Calculated properties

crystal	space group	method	energy of formation [eV per atom]
rhombohedral O6 Pb1 Y2 Zr1	R3, #146	r²SCANh	-3.27